Computed values

Formula	System	Method	Remark	Mean static electronic polarisability [Å³]
gaseous Mo(NtBu)Br2	name: dibromo(tert-butylimido)molybdenum	ωB97M-V without VV10//ωB97X-D3(BJ)	not checked against measurements	22.0
gaseous SiF2(SH)	name: difluoro(sulfanyl)silicon	ωB97M-V without VV10//ωB97X-D3(BJ)	not checked against measurements	7.42
gaseous SbMe2(SMe)	name: (methanethiolato)dimethylantimony	ωB97M-V without VV10//ωB97X-D3(BJ)	not checked against measurements	16.0
gaseous Mo(CO)(NO)	name: carbonyl(nitrosyl)molybdenum	ωB97M-V without VV10//ωB97X-D3(BJ)	not checked against measurements; a ground state's spin is unsure	12.9
gaseous Mo(iPrCp)2H2	name: dihydridobis(isopropylcyclopentadienyl)molybdenum	ωB97M-V without VV10//ωB97X-D3(BJ)	not checked against measurements	31.5
gaseous GaCl(NEt2)	name: chloro(diethylamido)gallium	ωB97M-V without VV10//ωB97X-D3(BJ)	not checked against measurements	15.9
gaseous SiH3(OCH2CF3)	name: (2,2,2-trifluoroethoxy)silane	ωB97M-V without VV10//ωB97X-D3(BJ)	not checked against measurements	8.67
gaseous NbFCl	name: chlorofluoroniobium	ωB97M-V without VV10//ωB97X-D3(BJ)	not checked against measurements	9.34
gaseous NiF3	name: nickel trifluoride	ωB97M-V without VV10//ωB97X-D3(BJ)	not checked against measurements	4.89
gaseous Rh(thd)(CO)	name: carbonyl(2,2,6,6-tetramethyl-3,5-heptanedionato)rhodium	ωB97M-V without VV10//ωB97X-D3(BJ)	not checked against measurements	29.2
gaseous GeMe2	name: dimethylgermanium	ωB97M-V without VV10//ωB97X-D3(BJ)	not checked against measurements; a structure keeps a stray imaginary mode	9.48
gaseous CuI	name: copper monoiodide	ωB97M-V without VV10//ωB97X-D3(BJ)	not checked against measurements	9.05
gaseous TeO2(OH)	name: hydroxodioxotellurium	ωB97M-V without VV10//ωB97X-D3(BJ)	not checked against measurements	7.13
gaseous Zn(OEt)	name: ethoxozinc	ωB97M-V without VV10//ωB97X-D3(BJ)	not checked against measurements	9.75
gaseous Ni(CO)	name: carbonylnickel	ωB97M-V without VV10//ωB97X-D3(BJ)	not checked against measurements	6.84
gaseous SiCl2(NEt2)	name: dichloro(diethylamido)silicon	ωB97M-V without VV10//ωB97X-D3(BJ)	not checked against measurements	17.3
gaseous BClI	name: chloroiodoboron	ωB97M-V without VV10//ωB97X-D3(BJ)	not checked against measurements	9.84
gaseous Ru(CO)3	name: tricarbonylruthenium	ωB97M-V without VV10//ωB97X-D3(BJ)	not checked against measurements	12.8
gaseous RhF	name: rhodium monofluoride	ωB97M-V without VV10//ωB97X-D3(BJ)	not checked against measurements	4.32
gaseous MoH2Cl4	name: tetrachlorodihydridomolybdenum	ωB97M-V without VV10//ωB97X-D3(BJ)	not checked against measurements	16.6
gaseous Ru(Me-amd)2(CO)2	name: dicarbonylbis(N,N'-dimethylacetamidinato)ruthenium	ωB97M-V without VV10//ωB97X-D3(BJ)	not checked against measurements	29.0
gaseous SiCl3(NMe2)	name: trichloro(dimethylamino)silane	ωB97M-V without VV10//ωB97X-D3(BJ)	not checked against measurements	14.5
gaseous NbF5(NH3)	name: amminepentafluoroniobium	ωB97M-V without VV10//ωB97X-D3(BJ)	not checked against measurements	7.99
gaseous InCl2(Me-amd)	name: dichloro(N,N'-dimethylacetamidinato)indium	ωB97M-V without VV10//ωB97X-D3(BJ)	not checked against measurements	19.0
gaseous Si(nPr)(OMe)	name: methoxo(propyl)silicon	ωB97M-V without VV10//ωB97X-D3(BJ)	not checked against measurements	13.1
gaseous WO2F2	name: difluorodioxotungsten	ωB97M-V without VV10//ωB97X-D3(BJ)	not checked against measurements	6.17
gaseous Ta(iPr)F4	name: tetrafluoro(isopropyl)tantalum	ωB97M-V without VV10//ωB97X-D3(BJ)	not checked against measurements	11.8
gaseous SiCl3(SH)	name: trichloro(sulfanyl)silane	ωB97M-V without VV10//ωB97X-D3(BJ)	not checked against measurements	12.7
gaseous WH2F2	name: difluorodihydridotungsten	ωB97M-V without VV10//ωB97X-D3(BJ)	not checked against measurements; a ground state's spin is unsure	6.32
gaseous InMe2(NMe3)	name: dimethyl(trimethylamine)indium	ωB97M-V without VV10//ωB97X-D3(BJ)	not checked against measurements	18.9
gaseous Ru(CO)4(CNMe)	name: tetracarbonyl(methyl isocyanide)ruthenium	ωB97M-V without VV10//ωB97X-D3(BJ)	not checked against measurements	20.0
gaseous AsPhCl2	name: dichloro(phenyl)arsine	ωB97M-V without VV10//ωB97X-D3(BJ)	not checked against measurements	19.3